## Hf2GaC [R3m], at 4 GPa
WC results
⟨v_F⟩: 5.802 10⁵ m/s

## Cr2S3Se [P3m1]
r2SCAN+D3(BJ) results
ΔH_f: -0.63 eV atom⁻¹

## Co₅Cu₄ [#139]
DFT-r2SCAN results
optical reflectance for 589 nm light: 63.35 %
n(589 nm): 2.217
optical extinction coefficient at a wavelength of 589 nm: 3.721
n(193 nm): 1.471
optical extinction coefficient at a wavelength of 193 nm: 1.773

## KRb₅Cu₂Br₄ [#12]
PET-MAD-S 1.6 (machine-learned potential) results
ΔH_f: -1.17 eV atom⁻¹

## InB5AsSb5 [P3m1]
DFT-HSE06 results
remark: doubtful
calculated minimum direct energy gap: 0.912 eV

## MgHg2Te3 [P-3m1]
MACE-MPA-0 (machine-learned potential) results
cell volume per atom: 28.9 A^3/atom

## LuHfIn [P4/nmm]
SG4 results
calculated bandgap energy: 0.00 eV

## URh₂Si₂ [#69], +2.25% biaxial strain in the (110) plane
PBEsol+SOC results
calculated bandgap energy: 0.00 eV

## In₂Al₂SeS₃ [#8], Cm order with 40% unlike pairs
DFT-r2SCAN results
lattice parameter a: 10.79 angstrom
cell parameter along the b axis: 5.815 angstrom
lattice parameter c: 6.822 angstrom
crystallographic density D_x: 3.569 g/cm^3
average nearest-neighbor distance: 2.392 angstrom

## Mg2ZrSnN4 [P2/m]
MS-PBEl results
directionally averaged hole effective mass (harmonic mean): 0.756 m0

## CoNiPt₆ [#139]
DFT-r2SCAN results
average DOS within approximately ±0.2 eV of the Fermi level: 0.807 states/eV per atom
degree of spin polarisation around E_F: -37.65 %
largest local magnetic moment (spin contribution): 2.255 μB

## InGa₂BP₄ [#1]
DFT-HSE06 results
calculated bandgap energy: 1.20 eV

## Ta₃NbW₂C₃ [#156], P3m1 order with 25% unlike pairs
DFT-r2SCAN results
average DOS within approximately ±0.4 eV of the Fermi level: 0.332 states/eV per atom
relative energy taking the P3m1 atomic ordering with 0% unlike-species pairs as zero: -15.30 meV/atom

## Ti2NbMoS8 [Pmm2]
r2SCAN+rVV10 results
average DOS within approximately ±0.4 eV of the Fermi level: 0.376 states/eV per atom

## MgIn₂SnAs₄ [#1]
PET-MAD-S 1.6 (machine-learned potential) results
bulk modulus: 52 GPa

## SrY4S5 [R-3m]
PET-OMat-S (machine-learned potential) results
G_H: 38.09 GPa
Young's modulus (Voigt–Reuss–Hill average): 98.48 GPa
elastic stiffness constant C11: 126.5 GPa
elastic stiffness constant C12: 47.19 GPa
elastic stiffness constant C13: 62.94 GPa
elastic stiffness constant C33: 113.8 GPa

## Nb₅Se₂ [#139]
r2SCAN+D3(BJ) results
cell volume per atom: 18.6 A^3/atom

## Mg₄HgS₂Te₃ [#8], on the lattice of Cd4HgS2Te3
DFT-r2SCAN results
directionally averaged hole effective mass (harmonic mean): 0.646 m0

## La₂Li₃AlPb₄ [#115]
PET-OMat-S (machine-learned potential) results
G_H: 23.96 GPa
Young's modulus (Voigt–Reuss–Hill average): 60.62 GPa
elastic stiffness constant C11: 72.19 GPa
elastic stiffness constant C12: 32.18 GPa
elastic stiffness constant C13: 28.47 GPa
elastic stiffness constant C33: 65.46 GPa

## Sn₂Ge₂SSe₃ [#139], at 4 GPa
DFT (LDA) results
cell volume per atom: 21.5 A^3/atom

## Y₄PdAu₂Zn [#166], on the lattice of Y4PdCu2Zn
DFT-PBEsol results
elastic stiffness constant C33: 176.9 GPa
elastic stiffness constant C44: 35.13 GPa
ν_VRH: 0.346
polycrystalline P-wave velocity: 4.217 km s⁻¹
polycrystalline transverse sound velocity: 2.046 km s⁻¹
elastic-constant Debye temperature T_D: 249.3 K

## WSi [#198]
DFT (LDA) results
average DOS within approximately ±0.2 eV of the Fermi level: 0.581 states/eV per atom

## GeS₂ (germanium(IV) sulfide) [#14]
HSE06+D3 results
mean distance between the germanium site and the 4 closest atoms: 2.219 angstrom

## TiWO₄ [#12]
DFT-r2SCAN results
lattice parameter a: 12.44 angstrom
cell parameter along the b axis: 3.944 angstrom
lattice parameter c: 6.426 angstrom
crystallographic density D_x: 6.631 g/cm^3
average nearest-neighbor distance: 1.887 angstrom
β (conventional cell): 110.0 deg